GGA-PBEsol predicts that HfWTi2O8 (Imm2) (uniaxial [010] strain of -1.6%) has a maximum local spin moment of 0.432 μB, a strain-induced change in total energy of 3.448 meV atom⁻¹ and a uniaxial stress σ (positive in tension) of -5.926 GPa.